Formula & Space group & Case & Functional & Result \\
\hline
ordered In0.5Ga0.5 & Aem2, No. 39 & +2.4% uniaxial strain along [001], other dimensions held & DFT-PBE & density of states within about 0.2 eV of the Fermi energy 0.254 states/eV per atom; E_strain 2.316 meV per atom; uniaxial tensile stress (negative in compression) 1.330 GPa \\
CoIr2Si6 & P-3m1, No. 164 & - & MACE-MPA-0 (machine-learned potential) & C44 34.66 GPa \\
Cd2HgZnS4 & P3m1, No. 156 & -0.8% biaxial strain in the (0001) plane & DFT-r2SCAN & harmonic mean of the directional hole effective masses 0.353 mₑ; E_strain 1.061 meV per atom; half-trace of the in-plane stress tensor (compression negative) -0.756 GPa \\
ordered ZnSe0.75Te0.25 & P3m1, No. 156 & - & HSE06@PBE & computed bandgap 1.35 eV \\